{"compound": "barium hafnium oxide Ba₅Hf₄O₁₃", "space_group": "I4/mmm", "method": "PBEsol", "formation energy [eV/atom]": -3.45}